Calculated properties

HSEsol run on Y₂ScAlO₆ in P6̄m2, no. 187, +1% biaxial strain in the (0001) plane finished: computed bandgap energy = 4.8 eV
GW (G₀W₀@PBE) run on InAlO3 in R3c finished: computed bandgap energy = 3.8 eV
HSE06 hybrid DFT run on SnWTe₈ in P422, no. 89 (remark: doubtful: the step to a band edge, which was taken from another method's bands, may not hold here) finished: computed bandgap energy = 0.0 eV
WC run on Mg₂MoB₆ in P6/mmm, no. 191 finished: computed bandgap energy = 0.0 eV
HSE06@PBE run on RbLaSn₂O₆ in P4/mmm, no. 123 finished: computed bandgap energy = 3.0 eV
PBE0@PBE run on Li2TaNbO6 in R3 finished: computed bandgap energy = 6.1 eV
HSE06@PBE run on W₂SSe₃, isolated sheet, +1.6% uniaxial strain in its plane, at right angles to a shortest lattice vector, other dimensions held finished: computed bandgap energy = 1.9 eV
GW (G₀W₀@PBEsol) run on B8 BaO, +0.5% biaxial strain in the (0001) plane finished: computed bandgap energy = 3.7 eV [experimental value: unstrained BaO (phase not stated): band gap = 3.98 eV (2 K, direct, at X)]
GGA-PBE run on CuInSe2 in Pmn21, -2% biaxial strain in the (010) plane finished: computed bandgap energy = 0.0 eV [experimental value: unstrained CuInSe2 (phase not stated): band gap = 1.05 eV (single crystal, 4.2 K, free exciton line plus 7.5 meV exciton binding energy, photoluminescence)]
GGA-PBE run on In₂GeSiO₇ in Cm, no. 8, +1.5% biaxial strain in the (001) plane finished: computed bandgap energy = 2.1 eV
GGA-PBEsol run on ZrSSe, sheet, on the lattice of SnSSe finished: computed bandgap energy = 0.7 eV
DFT-LDA run on rutile SnO₂ in P4₂/mnm, no. 136, -2% biaxial strain in the (110) plane finished: computed bandgap energy = 1.3 eV [experimental value: SnO2 (P42/mnm): band gap = 3.6 eV (n-type)]
GGA-PBE run on MnBi in P6₃/mmc, no. 194, -2.25% biaxial strain in the (11-20) plane, other dimensions held finished: computed bandgap energy = 0.0 eV [experimental value: unstrained MnBi (low-temperature phase, NiAs type, P63/mmc): band gap = 0 eV (metallic, no gap)]
HSE06 hybrid DFT run on altaite (PbTe) finished: computed bandgap energy = 1.2 eV [experimental value: band gap = 0.31 eV (cubic, 298 K)]
GW (G₀W₀@PBE) run on rhombohedral BaTiO₃ finished: computed bandgap energy = 3.8 eV [experimental value: BaTiO3 (P4mm): band gap = 3.3 eV (n-type)]
HSEsol run on Ge₂Sb₂S₅ in Cm, no. 8 finished: computed bandgap energy = 0.6 eV